First-principles data

When Ca3Ni4Mn(SO4)8 (C2/m) is calculated with r²SCAN+U (remark: the magnetic order is undecided), the net moment is 0.02 μB/atom.